Computed values

According to vdW-DF-cx, a two-dimensional crystal of BiSbTe₃ (P2/m) (2 layers) has an electron affinity of 4.48 eV.
At the DFT (r2SCAN) level, a neutral vacant oxygen site (Vac_O) in cubic tungsten trioxide (32-atom cell) shows a mean outward relaxation of the nearest neighbours around the defect of 0.101 Å and a largest atomic shift in the host crystal of 0.101 Å.